DFT results

| compound | symmetry | case | theory | result | observed |
|---|---|---|---|---|---|
| hexagonal ordered Zr0.5Ti0.5N | P-6m2 | - | AM05 | DOS within ~0.2 eV of E_F 0.274 states/eV per atom | - |
| orthorhombic OsB2 | Pmmn | at 8 GPa | PBEsol | DOS within ~0.2 eV of E_F 0.201 states/eV per atom | - |
| AgSbSe2 | P4/mmm | -0.75% uniaxial strain along [110] | LDA | DOS within ~0.2 eV of E_F 0.279 states/eV per atom; mean Fermi velocity ⟨v_F⟩ 4.346 10⁵ m/s; ΔE vs. the undeformed cell 0.554 meV atom⁻¹; stress along the uniaxial loading direction (positive for tension) -0.988 GPa | - |
| orthorhombic TaTiGe2 | Pmm2 | biaxially strained by +3.6% in the (001) plane, cell otherwise fixed | PBE | DOS within ~0.2 eV of E_F 0.489 states/eV per atom; mean Fermi velocity ⟨v_F⟩ 5.810 10⁵ m/s | - |
| tetragonal WMo2HfN2 | P4mm | - | PW91 | DOS within ~0.2 eV of E_F 0.392 states/eV per atom | - |
| cubic Al3Ag | Pm-3m | - | PBE+D3(BJ) | DOS within ~0.2 eV of E_F 0.348 states/eV per atom; mean Fermi velocity ⟨v_F⟩ 12.93 10⁵ m/s | - |
| FeCo2 | R3m | +3% biaxial strain in the (10-10) plane | vdW-DF2 | DOS within ~0.2 eV of E_F 1.014 states/eV per atom; spin polarization near the Fermi level -55.80 %; maximum site-projected spin moment 2.750 Bohr magnetons | - |
| SrTaP2I | Ima2 | - | PBE | DOS within ~0.2 eV of E_F 0.272 states/eV per atom | - |
| hexagonal CrMnY2O6 | P-6m2 | - | PBEsol | DOS within ~0.2 eV of E_F 0.251 states/eV per atom; spin polarization near the Fermi level 96.99 %; maximum site-projected spin moment 3.063 Bohr magnetons | - |
| trigonal MoTi2N3 | P-3m1 | - | optB86b-vdW | DOS within ~0.2 eV of E_F 0.510 states/eV per atom | - |
| bcc In | - | - | PBE | DOS within ~0.2 eV of E_F 0.476 states/eV per atom; mean Fermi velocity ⟨v_F⟩ 14.45 10⁵ m/s; elastic stiffness c11 33.80 GPa; elastic stiffness c12 34.76 GPa; elastic stiffness c44 9.80 GPa; G_VRH 2.73 GPa | In (A6, I4/mmm): shear modulus = 3.68 GPa |
| tetragonal NbHfO4 | P-4m2 | +1.5% strain along [100], no Poisson relaxation | PBEsol | DOS within ~0.2 eV of E_F 0.646 states/eV per atom; ΔE vs. the undeformed cell 2.767 meV atom⁻¹; stress along the uniaxial loading direction (positive for tension) 6.133 GPa | - |